According to rigid-ion Morse (force field), Mg2SnSiO6 [R3] (remark: without LO-TO splitting) has an ω_max(Γ) of 830 cm-1.

According to rigid-ion Morse (force field), Si2GeO6 [C222] (-0.8% biaxial strain in the (001) plane) has a mean atomic volume of 14.8 Å³ per atom.

At the MACE-MPA-0 (machine-learned potential) level, BaPb2Sn3O9 [P4/mmm] (+3% biaxial strain in the (001) plane) shows a strain-induced change in total energy of 19.88 meV/atom and a direction-averaged in-plane stress σip (positive for tension) of 7.022 GPa.

At the Tersoff (force field) level, diamond-cubic Ge [Fd-3m] shows an aggregate shear-wave velocity VS of 3.296 km/s and a ΘD (elastic) of 382.9 K. In experiments on it, the transverse speed of sound is 3.207 km/s (cubic, 0 K) and the Debye temperature is 374 K (pure).

According to HSE06, ordered In0.75Ga0.25N [P3m1] (-1.6% uniaxial strain along [0001]) has a computed smallest valence-to-conduction band gap at the same k-point of 0.929 eV.

At the PBE level, zabuyelite (lithium carbonate) (-2.25% biaxial strain in the (100) plane, other dimensions held) (remark: doubtful) shows a hole effective mass (harmonic mean over directions) of 5.151 m₀.

According to PET-OMAD-S (machine-learned potential), TiWCN [R3m] has a B0 of 292 GPa.

At the PET-OMAD-S (machine-learned potential) level, Cd2HgZnS4 [P3m1] (+0.8% biaxial strain in the (0001) plane) shows a strain-induced change in total energy of 0.988 meV/atom and a direction-averaged in-plane stress σip (positive for tension) of 0.800 GPa.